DFT results

GaAlN2 (space group P-6m2, no. 187); rSCAN; hole mass (harmonic mean over directions): 0.473 m_e
CuAlCl4 (space group P2/m, no. 10), ε_[100] = -1.2%, uniaxial; PBE+D4 (remark: doubtful); hole mass (harmonic mean over directions): 4.239 m_e